Computed values

According to DFT-r2SCAN, AgLuTe2 [P-4n2] has a magnetic moment of 0.00 μB per atom.

At the rev-vdW-DF2 level, Hg4ScF5 [Cmmm] shows a magnetic moment of 0.00 μB per atom.